DFT results

crystal & space group & case & functional & result \\
\hline
Bi6OsO12 & P-1, no. 2 & (01-1) facet & r2SCAN meta-GGA & surface energy σ 0.29 J/m2 \\
SrLaGaO4 & Cmcm, no. 63 & - & HSE06 hybrid DFT & formation energy per atom -2.80 eV atom⁻¹ \\
Sc4TiN5 & I4/m, no. 87 & - & r²SCAN, from the Fermi surface & average plasma frequency 3.95 eV \\
ordered Mg0.5Cd0.5Te & P-4m2, no. 115 & - & r²SCAN+rVV10 & magnetic moment per atom 0.00 Bohr magnetons per atom \\
Fe2Zn & P-3m1 & (20-21) surface & r2SCAN meta-GGA & workfunction 3.88 eV \\
chalcopyrite CuBS2 & - & temperature: 900, bands: hse06, doping: 20 & Boltzmann transport with scattering in proportion to the density of states (r²SCAN's bands fitted to HSE06's, with spin-orbit coupling) & Seebeck coefficient at 900 K and an electron concentration of 10²⁰ cm⁻³ with a scattering rate proportional to the density of states -97 μV K⁻¹; Seebeck coefficient at 900 K and a hole concentration of 10²⁰ cm⁻³ (scattering rate proportional to the DOS) 253 μV K⁻¹ \\
SrAlSi & P-6m2, no. 187 & (11-22) facet & DFT (PBEsol) & workfunction 3.57 eV \\
Ni2Si & I4/mmm, no. 139 & (114) facet, spin-paired calculation & r2SCAN meta-GGA & surface energy σ 1.66 J/m2 \\